Computed values

Compound  Symmetry  Case  Functional  Ionization potential [eV]
B₂NP(110)  Pmc2₁, #26  12.5 Å film  WC  5.1